{"compound": "intermetallic FePt4Ni3 (100) surface", "space_group": "I4/mmm", "system": "3.8 Å film", "method": "PBEsol", "magnetic moment per atom [μ_B/atom]": 0.9}
{"compound": "α-VSr2O4 (100) surface", "system": "3.8 Å film", "method": "PBEsol", "magnetic moment per atom [μ_B/atom]": 0.1}